Computed values

Q: What does scalar-relativistic r2SCAN give for an isolated neutral Br–Ir atom pair (lowest-lying state found, measured from the free-atom dissociation limit) (remark: not checked against measurements)?
A: The pair interaction energy at an interatomic distance of 0.35 Å is 9193.6 eV, the pair interaction energy at an interatomic distance of 0.4 Å is 6313.1 eV, the pair interaction energy at an interatomic distance of 0.45 Å is 4454.3 eV, the pair interaction energy at an interatomic distance of 0.5 Å is 3174.7 eV, the pair interaction energy at an interatomic distance of 0.6 Å is 1663.5 eV and the pair interaction energy at an interatomic distance of 0.7 Å is 939.9 eV.

Task: estimate the ωB97X-D3(BJ) result for gaseous Sb(NH2)⁻ (doublet, anion of: amidoantimony).
Answer: Sb–N distance 2.097 Å

Task: estimate the r2SCAN-D4//ωB97X-D3(BJ) result for the gas-phase DI process e⁻ + SiH2(NCO) → 2e⁻ + SiH2⁺ + NCO (remark: not checked against measurements).
Answer: E_th (thermochemical, 0 K) 13.12 eV

Q: What does HISS give for a Si-site vacancy in zinc-blende silicon carbide (spin-polarized, total moment 2 μB at charge state 0 and 3 μB at charge state -1, not the lowest-energy structure but a metastable one at charge state 0) (remark: may be a broken-symmetry spin state; such values missed their lab check)?
A: The ΔE_rel at q = 0, initial geometry q = -1 is 0.25 eV, the S_HR in charge state 0, from the geometry of charge state -1 is 3.8, the 1D effective phonon energy ħΩ, charge 0, 0/-1 CCD is 55 meV, the ΔE_rel at q = -1, initial geometry q = 0 is 0.25 eV, the S_HR in charge state -1, from the geometry of charge state 0 is 3.8 and the 1D effective phonon energy ħΩ, charge -1, 0/-1 CCD is 55 meV.

Task: estimate the DFT (r2SCAN) result for an O atom (bonded to 1 In and 2 Ga; 2.76 Å from the defect) at an O vacancy holding one H (charge -1; as H on metal; the missing O was bonded to 1 Ga and 2 Zn; nearest metals Zn at 1.3 Å, Zn at 1.6 Å, Ga at 1.7 Å, In at 3.1 Å and Zn at 3.5 Å) in underdense amorphous InGaZnO4 of density 5.24 g/cm³ (remark: not checked against measurements; a learned potential made the glass; metals trap two of the electrons, and in HSE06 such forms are almost never as stable as charge +1; without the cell's charged background, about 0.2 eV higher per unit of positive charge; with the core hole its sign may differ).
Answer: initial-state contribution to the O 1s binding energy shift from the average over O atoms in the defect-free film -0.63 eV and initial-state O 1s core-level binding energy shift relative to the same atom in the defect-free structure -0.06 eV

Task: estimate the DFT (PBEsol) result for w-Al0.67Sc0.33N:(Zn,O) with Zn substituting 2.08% of cations and O substituting 2.08% of anions (zero pressure, one Al31Sc16ZnN47O SQS, single-domain state) (remark: not checked against measurements).
Answer: e33 2.98 C/m2, e31 -0.80 C/m2, e15 -0.26 C/m2 and clamped-film piezoelectric coefficient e31,f -3.09 C/m2

Q: What does r2SCAN+rVV10 give for the reaction H2O(g) → OH* + H* (dissociative adsorption) at two neighbouring top atoms (bare Si and bare Si) on otherwise H-terminated Si(111) (slab model with a 1.15 nm² lateral cell)?
A: The ΔZPE‡ (transition state minus adsorbed state) is -0.12 eV, the zero-point energy correction to the transition-state energy relative to the separated reactants is -0.04 eV, the zero-point correction to E_ads before reaction is 0.08 eV and the ZPE correction to the reaction energy, separated reactants → product is 0.01 eV.

Q: What does harmonic transition-state theory on RPBE//rev-vdW-DF2 give for cleavage of hydrogen from surface-bound CH2N, with HCN and H both staying adsorbed, on tetragonal WSi2(112) terminated by silicon (remark: the barrier may be too low, as DFT didn't follow the whole path)?
A: The log10 of the forward rate constant in s⁻¹ at 200 °C is -0.5, the log10 of the forward rate constant in s⁻¹ at 300 °C is 1.9 and the log10 of the forward rate constant in s⁻¹ at 400 °C is 3.7.

Task: estimate the rev-vdW-DF2 result for adsorbed layer of Al atoms on Mo(321) (slab area 1.11 × 10⁻¹⁴ cm² per cell) (remark: lies above a mixture of thinner and denser layers in rev-vdW-DF2).
Answer: work function at an adsorbate density of 3.6 nm⁻² 4.53 eV, mean atoms-in-molecules (Bader) net charge per adsorbate at 3.6 per square nanometre 0.34 e, work function at an adsorbate density of 7.2 nm⁻² 4.49 eV, mean atoms-in-molecules (Bader) net charge per adsorbate at 7.2 per square nanometre 0.30 e, work function at an adsorbate density of 9.0 nm⁻² 4.48 eV and mean atoms-in-molecules (Bader) net charge per adsorbate at 9.0 per square nanometre 0.30 e

Task: estimate the HSE06-D3//r2SCAN+rVV10 result for SF6 adsorbed on hydroxylated hexagonal La2O3(0001), with 10.0 OH per nm² (coverage 0.83 per nm², reacted: split into SF4 (unbound) and 2 × F (on La), 2 S-F bonds opened) (remark: not checked against measurements; one of several forms of this termination; the surface is metastable, as it has a lower form; other products may be lower).
Answer: ΔE_ads, reactive, from the gas phase (exothermic < 0) -1.74 eV

Q: What does r2SCAN on r2SCAN+rVV10 geometries give for the reaction Ge-O + H2O → Ge-OH + H-O of one molecule with one Ge-O bond in amorphous GeO2 (mean over 3 typical bonds) (remark: barely checked against measurements; a learned potential made the glass; probably about 0.2 eV too low, to judge by coupled cluster on molecules; at some sites the attacked bond doesn't fully break)?
A: The reaction barrier measured from the free molecule and the empty glass is 0.92 eV.

Q: What does ωB97M-V//ωB97X-D3(BJ) give for dissociative electron attachment to gas-phase AlF3(CO) yielding F⁻ and AlF2(CO) (remark: not checked against measurements)?
A: The E_th (thermochemical, 0 K) is 3.56 eV.

Task: estimate the ωB97M(2)//PBE0-D3(BJ) result for the gas-phase reaction NbCl5 + SiH4 → NbHCl4 + SiH3Cl (remark: not checked against measurements).
Answer: apparent enthalpy barrier of the single step at 298 K, relative to infinitely separated reactants 73.9 kJ mol⁻¹

Task: estimate the rev-vdW-DF2 result for WCl6 on an otherwise clean Rh(111) surface (undissociated, 1.01 molecules/nm²) (remark: at best metastable, as a reacted form is lower in r2SCAN+rVV10).
Answer: length of the shortest adsorbate-to-surface W-Rh bond 2.58 Å

Q: What does hybrid DFT (HSE06) give for Ti in an interstitial position in monoclinic hafnia (P2_1/c, No. 14) (charge +3, spin 1/2, about C1 symmetry, nucleus: Hf with 7 O at 2.02 to 2.27 Å and 1 Ti at 2.69 Å, 2.69 Å from the atom with the most spin)?
A: The Voronoi spin population of the atom is 0.035 electrons, the PAW-sphere p spin population of the atom is 0.001 electrons and the d-projected spin magnetization within the atom's PAW sphere is 0.026 electrons.

Q: What does PBEsol ΔSCF on r2SCAN+rVV10 geometries give for a C atom (bonded to 3 C and Te; one of 2 alike) of gaseous bis(tert-butyl)tellurium (Te(tBu)2) (isolated, in vacuum) (remark: its lab check passed, but lacked some of these elements)?
A: The E_B(C 1s) (E_vac = 0, calibrated to one experimental line) is 290.68 eV and the C 1s binding energy shift relative to C bonded to 4 H in gas-phase CH4 is -0.16 eV.

Task: estimate the DFT (PBEsol) result for a single Co adatom on Ta(110) with 0.25 ML Al substituted into the top layer (remark: the same calculation in r2SCAN+rVV10 missed its lab check on metal adatoms; the added element's arrangement is assumed).
Answer: E_ads (vs. isolated atom, negative = bound) -5.458 eV

Q: What does HSE06-D3(BJ)//r2SCAN+rVV10 give for tricarbonyl(trimethylenemethane)ruthenium adsorbed on a full inhibitor layer of HCOOH (bound by HCOOH + NH2* → CHO2* + NH3; 4.3 per nm²), less one molecule per cell, on amorphous Si3N4 film surface with NH2 and NH site densities of 4.3 and 4.3 nm⁻², respectively (1.16 nm² of surface per supercell) (remark: not checked against measurements; one patch of a glass that a learned potential made; the slab has a lower form)?
A: The E_ads of the molecule (negative = bound) is -0.66 eV.

Q: What does HSE06 ΔSCF on r2SCAN+rVV10 geometries give for a C atom (in C12H15HfO; bonded to 3 H and C; one of 2 alike) of the adsorbed product of the step O-Hf(MeCp)2(OMe)* + H2O → O-Hf(MeCp)2(OH)* + MeOH (earlier: Hf(MeCp)2Me(OMe) binds at O-H and loses Me as CH4) on silanol-terminated SiO2 (α-cristobalite, (101) face) with 4.9 single ≡Si–OH sites per nm² (at a coverage of 0.61/nm²) (remark: not checked against measurements; the product may have lower forms)?
A: The core-level C 1s binding-energy shift (relative to C bonded to 3 H and C in gaseous Hf(MeCp)2Me(OMe)) is 0.25 eV.

Task: estimate the r2SCAN+rVV10 result for Si(nPr)Cl3 adsorbed on Ru(0001), with a full layer of H in fcc hollows (undissociated, 0.99 molecules/nm²).
Answer: shortest non-bonded adsorbate H to surface Ru distance 3.06 Å

Task: estimate the CCSD(T)//ωB97X-D3(BJ) result for the gas-phase DI process e⁻ + SeO2(OH)2 → 2e⁻ + SeO2(OH)⁺ + OH (remark: not checked against measurements).
Answer: E_th (thermochemical, 0 K) 13.15 eV

Task: estimate the scalar-relativistic Hartree-Fock result for an isolated neutral Rh–Au atom pair (lowest-energy state found, zero impact parameter, as a function of c.m. collision energy) (remark: not checked against measurements).
Answer: r_min at 1000 eV 0.742 Å and r_min at 3000 eV 0.545 Å

Task: estimate the HSE06-D3(BJ)//r2SCAN+rVV10 result for a full inhibitor layer of (dimethylamino)trimethylsilane (bound by SiMe3(NMe2) + H* → SiC3H9* + C2H7N) on amorphous Al2O3 surface with an OH density of 7.2 nm⁻² (surface cell area 1.11 nm², 2.7 molecules nm⁻²) (remark: r2SCAN+rVV10 missed its lab check on layers' densities and losses; one patch of a glass that a learned potential made; the slab has a lower form).
Answer: average ΔE of reaction per molecule -1.16 eV and ΔE_r of re-attaching the weakest-held molecule -1.17 eV

Q: What does DFT (PBEsol) give for Ge-doped monoclinic ZrO2 (P21/c) with 6.25% of cation sites substituted (zero stress, one Zr30Ge2O64 special quasirandom structure (SQS)) (remark: not checked against measurements)?
A: The shortest lattice parameter of the pseudocubic cell is 5.115 Å, the middle pseudocubic lattice parameter is 5.157 Å and the largest of the three pseudocubic cell lengths is 5.327 Å.

Q: What does CCSD(T)//ωB97X-D3(BJ) give for the gas-phase ion-pair formation e⁻ + Hf(NH2)(NMe2) → Hf(NH2)⁺ + NMe2⁻ + e⁻ (remark: not checked against measurements)?
A: The E_th (thermochemical, 0 K) is 9.85 eV.

Task: estimate the PBE0-D3(BJ) on r2SCAN+rVV10 geometries result for the reaction Si-CH3 + HF → Si-F + CH4 of one molecule with one Si-CH3 bond in porous organosilicate glass (SiCOH) with two methyl groups to three Si (modelled as Si27C18O45H54) (mean over 3 typical bonds) (remark: the same calculation in r2SCAN+rVV10 missed its lab check on reaction energies; the glass is a bond-switching model).
Answer: energy change on reaction (starting from the free gas and the empty glass, by-product lost to the gas phase, negative if energetically favoured) -1.40 eV

Task: estimate the r2SCAN+rVV10 result for wz-ZnO (stress-free, uniform polarization reversal through the layered hexagonal structure) (remark: this method missed its lab check; real films switch at far lower fields).
Answer: forward-switching intrinsic E_c, from the steepest gradient of the energy–polarization path 18.2 MV/cm and backward intrinsic coercive field (maximum-slope estimate from the switching path) 18.2 MV/cm

Q: What does DFT (r2SCAN) give for an H atom (of a hydroxyl; nearest O at 0.978 and 2.07 Å; its O has Ga at 2.12 Å (which has 6 O), In at 2.18 Å (6 O), In at 2.33 Å (6 O)) at interstitial H (charge +1; as a hydroxyl; nearest metals In at 2.6 Å, In at 2.8 Å, Ga at 2.8 Å, In at 2.9 Å and Ga at 3.1 Å) in amorphous 2:1:1 indium-gallium-zinc oxide (remark: such values missed their lab check, which had only other elements; a learned potential made the glass)?
A: The NQCC C_Q for ²H is 0.262 MHz and the EFG asymmetry parameter η is 0.06.

Q: What does rev-vdW-DF2//r2SCAN+rVV10 give for the reaction MoO2Cl2 → MoO2Cl* + Cl* at a full inhibitor layer of pivalic acid (bound by tBuCOOH → C5H9O2* + ½ H2; 3.9 per nm²) on TiN(100) (clean surface) (1.78 nm² of surface per supercell) (remark: not checked against measurements; its electronic state is in doubt; the adsorbed precursor is ionized, so this holds only at about one per cell; the reference layer relaxed to a lower form)?
A: The activation energy from the adsorbed state is 2.12 eV.

Q: What does B2GP-PLYP-D3(BJ)//ωB97X-D3(BJ) give for the gas-phase dissociative electron attachment e⁻ + tBuF → CH3CF(CH2)CH3 + H⁻ (parent molecule: tert-butyl fluoride) (remark: not checked against measurements)?
A: The E_th (thermochemical, 0 K) is 3.79 eV.

Q: What does r2SCAN + T-matrix and Boltzmann transport give for interstitial H in β-Ga2O3 (C2/m) (charge +1, no free-carrier scattering, averaged over directions) (remark: this method missed its lab check on dopants that give free carriers; the defect's scattering is probably a little low)?
A: The κ_L at 300 K with 1 × 10¹⁷ defects/cm³ is 18.7 W m-1 K-1, the lattice thermal conductivity κ_L (300 K, 1e18 defects/cm³) is 18.7 W m-1 K-1, the phonon contribution to the thermal conductivity at 300 K with 1 × 10¹⁹ defects per cm³ is 18.6 W m-1 K-1, the κ_L at 300 K with 1 × 10²⁰ defects/cm³ is 17.5 W m-1 K-1 and the phonon heat conductivity for 1 × 10²¹ defects per cubic centimeter at 300 K is 13.3 W m-1 K-1.

Task: estimate the ωB97M-V/SMD//B3LYP-D4 result for the conversion of H2O2 + Ti(OH)3(NHTi(OH)3) to Ti(OH)3(OOH) + Ti(OH)3(NH2) in water (un-ionized molecules at 1 M in pure water, without explicit solvation) (remark: checked against only a few measurements).
Answer: free energy of reaction ΔG_r (T = 25 °C) -76.8 kJ mol⁻¹ and ΔE_rxn (electronic) -67.2 kJ mol⁻¹